Within r2SCAN, monoclinic Mg3In2Si3O12 [P21/c] is found to have an atomic volume of 11.5 Å3/atom.
rhombohedral Hf4N5 [R-3m] was studied in r2SCAN, where its atomic volume equals 11.9 Å3/atom.
monoclinic Be2NiMnAl2O8 [P21/m] was studied in r²SCAN+U, where its atomic volume equals 8.5 Å3/atom.
Within r2SCAN, monoclinic La4CuAu2As8 [C2] is found to have an atomic volume of 23.7 Å3/atom.
Within HSE06, NaAlZrO4 [Pnma] is found to have an atomic volume of 12.2 Å3/atom.
trigonal LaCu2AlS4 [P3121] was studied in r²SCAN+rVV10, where its atomic volume equals 19.8 Å3/atom.
TaNb2Ga2C2 [P63/mmc] was studied in r2SCAN, where its atomic volume equals 14.3 Å3/atom.
orthorhombic LuO(OH) [Pnma] was studied in r2SCAN, where its atomic volume equals 11.4 Å3/atom.